First-principles data

LDA gives cubic WRu<sub>2</sub>Cu (#225) an average volume per atom of 13 Å3/atom.

HSEsol gives HfCuIn (P63mc) an average volume per atom of 18 Å3/atom.

r2SCAN gives ZrGe5Ta2C2 (I4/mmm) an average volume per atom of 16 Å3/atom.

r2SCAN gives orthorhombic Ti<sub>5</sub>Pt<sub>3</sub> (#65) an average DOS within approximately ±0.2 eV of the Fermi level of 1.139 states/eV per atom.

PBEsol predicts that hexagonal V<sub>4</sub>ZnInN<sub>2</sub> (#187) has a minimum optical phonon frequency ω<sub>min</sub> at the Γ point (imaginary modes negative) of 76.13 cm⁻¹, a phonon-limited in-plane resistivity ρ<sub>ab</sub> at 300 K of 28.32 μΩ-cm, a phonon contribution to the c-axis resistivity at 300 K of 55.10 μΩ-cm, an e-ph coupling constant of 0.459 and an electron MFP at 300 K of 3.456 nm.

vdW-DF gives trigonal ZrPtSe<sub>3</sub>Te (#156) an average volume per atom of 28 Å3/atom.

HSE06 predicts that rhombohedral Na<sub>3</sub>MoO<sub>3</sub>F<sub>3</sub> (#146) (-4.5% (0001) biaxial strain, out-of-plane dimension fixed) has a calculated E<sub>g</sub> (direct) of 5.898 eV.

r2SCAN gives Ga2NP (R3m) (-3% biaxial strain in the (0001) plane) a calculated bandgap energy of 0.0 eV.